First-principles data

We ran r2SCAN on ScSnNbO6 in P42nm and found that its average ħω_LO is 84 meV.

We ran r2SCAN on Hf7ZrO16 in P-1 and found that its average ħω_LO is 80 meV.

We ran r2SCAN on BiScO3 (bismuth scandium oxide) in Pnma and found that its average ħω_LO is 52 meV.

When MgZnGeO4 in P4122 is calculated with r2SCAN, the average ħω_LO is 80 meV.

When Ta2Mg3O8 in C2/c is calculated with r2SCAN, the average ħω_LO is 78 meV.

We ran r2SCAN on Ga3SiCN3 in Pm and found that its average ħω_LO is 95 meV.

When NdHO (neodymium hydride oxide) in P4/nmm is calculated with r2SCAN, the average ħω_LO is 85 meV.

We ran r²SCAN+rVV10 and r²SCAN on BaSiP2 in I-42d and found that its average ħω_LO is 31 meV.